Calculated properties

Task: estimate the PBEsol on HSE06 geometries result for the O–B complex (O_C–B_C) in carbon (C) (Fd-3m) (charge -2, spin 1/2, about C1 symmetry, nucleus: C with 3 C at 1.45 to 1.47 Å, 2.95 Å from the atom with the most spin).
Answer: carbon-13 contact hyperfine coupling 64.4 MHz, anisotropic ¹³C HFC A_aniso (A∥ = A_iso + 2A_aniso) 23.4 MHz and spin-up minus spin-down electron count in the atom's Voronoi cell 0.198 electrons

Q: What does DD-PBE0 on HSE06 geometries give for the S–Be complex (S_C–Be_Si) in 4H-silicon carbide (4H polytype, charge +1, spin 1/2, on the hexagonal site of Si and the quasi-cubic site of C, about C1 symmetry, nucleus: C with 4 Si at 1.88 to 1.90 Å, 2.97 Å from the atom with the most spin)?
A: The carbon-13 contact hyperfine coupling is 9.83 MHz, the anisotropic ¹³C HFC A_aniso (A∥ = A_iso + 2A_aniso) is 7.88 MHz and the spin-up minus spin-down electron count in the atom's Voronoi cell is 0.071 electrons.